First-principles data

| formula | symmetry | case | functional | G/A (ballistic) across (111) [×10¹⁵ S/m²] |
|---|---|---|---|---|
| Sr2Pd3P3 | Immm, #71 | r2SCAN structure, axes a < b < c | LAK | 0.325 |